When TaAsO5 in P4/nmm (on the lattice of TaPO5) is calculated with HSE06, the computed band gap is 5.9 eV.
When Pd5Cd in P2/m is calculated with HSE06, the computed band gap is 0.0 eV.